Task: estimate the LAK on r2SCAN geometries result for an O atom (bonded to 1 In, 1 Ga and 1 Zn at 1.82 to 2.12 Å) in low-density a-InGaZnO4 (ρ = 5.53 g/cm³) (defect-free, melt-quenched sample 1) (remark: such values missed their lab check; a learned potential made the glass).
Answer: quadrupole coupling C_Q of ¹⁷O 4.58 MHz